* vitreous Y₂Si₂O₇, reaction Si-O + NH3 → Si-NH2 + H-O of one molecule with one Si-O bond, TS, typical Si–O bond of 1.64 Å, attacked Si: 4 O, leaving O: 2 Si, 1 Y at 101°, 121° to the bond: r2SCAN+rVV10 (remark: a learned potential made the glass; other bonds change too; the highest of 2 saddles) Si(attacked)–O(leaving) distance 2.33 Å, distance between the attacked Si and the N of the molecule 1.83 Å, distance between the N of the molecule and the transferred H 1.07 Å, interatomic distance between the departing O and the migrating H 2.27 Å
* x = 1.75 composition of a-SiOₓ modeled by Si₄₀O₇₀, reaction Si-O + H2 → Si-H + H-O of one molecule with one Si-O bond, at one 1.65 Å bond picked for a low transition state, with the attacked Si bonded to 2 O and 2 Si, and the leaving O to 2 Si at an angle of 146° to the bond, in the product: r2SCAN+rVV10 (remark: the glass is a bond-switching model) Si(attacked)–O(leaving) distance 3.46 Å, Si–H distance (attacked atom to the molecule's attacking atom) 1.47 Å, internuclear distance r between the attacking and transferred H atoms of the molecule 1.94 Å, interatomic distance between the departing O and the migrating H 0.96 Å
* low-density amorphous SiO₂, reaction Si-O + HCl → Si-Cl + H-O of one molecule with one Si-O bond, initial state with the molecule next to one 1.62 Å bond chosen for a low-lying TS, where the attacked Si has 4 O neighbors and the leaving O has 2 Si, at 123° to that bond: r2SCAN+rVV10 (remark: the glass is a bond-switching model) Si(attacked)–O(leaving) distance 1.62 Å, distance between the attacked Si and the Cl of the molecule 3.70 Å, distance between the Cl of the molecule and the transferred H 1.29 Å, interatomic distance between the departing O and the migrating H 4.56 Å
* amorphous Zn2SiO4, reaction Si-O + CH3OH → Si-OCH3 + H-O of one molecule with one Si-O bond, at one 1.66 Å bond picked for a low transition state and for a low product, with the attacked Si bonded to 4 O, and the leaving O to 1 Si and 2 Zn at angles of 125° and 130° to the bond, in the product: r2SCAN+rVV10 (remark: a learned potential made the glass; other bonds change too) Si(attacked)–O(leaving) distance 3.39 Å, distance between the attacked Si and the O of the molecule 1.68 Å, distance between the O of the molecule and the transferred H 3.85 Å, interatomic distance between the departing O and the migrating H 0.98 Å
* organosilicate glass (SiCOH) with CH3/Si = 1 (Si₂₂C₂₂O₃₃H₆₆ model), reaction Si-O + CH3OH → Si-OCH3 + H-O of one molecule with one Si-O bond, Si–O site (1.63 Å, chosen for a low product energy), reactant complex: attacked Si bonded to 4 O, leaving O to 2 Si, angle 128° relative to the bond: r2SCAN+rVV10 (remark: the glass is a bond-switching model) Si(attacked)–O(leaving) distance 1.63 Å, distance between the attacked Si and the O of the molecule 4.34 Å, distance between the O of the molecule and the transferred H 0.97 Å, interatomic distance between the departing O and the migrating H 2.96 Å